DFT results

PBEsol predicts that a two-dimensional (2D) nanosheet of BiSbTe3 (-1.5% biaxial strain in its plane) has a mean distance to the nearest neighbour of 3.013 Å, a height between the outermost atoms of 7.588 Å, a shortest distance from Bi to its first shell of neighbours of 3.028 Å and a longest distance from Bi to its first shell of neighbours of 3.195 Å.
r2SCAN predicts that hexagonal LiRu6P4 (P-6m2) has a density of states within about 0.4 eV of the Fermi level of 0.560 states/eV per atom.
PBE predicts that tetragonal SrPbZrSnO6 (I-4) (remark: doubtful) has a hole mass (harmonic mean over directions) of 2.000 m_e.
MACE-MPA-0 (machine-learned potential) gives hexagonal ZrSiC2 (P63mc) (-1.5% uniaxial strain along [0001]) a volume of 13 Å³ per atom.